At the PET-OMat-S (machine-learned potential) level, In substituting for Pd in L12 PdCu3 [Pm-3m] (1 in 8) shows a substitution energy E_sub of 0.46 eV.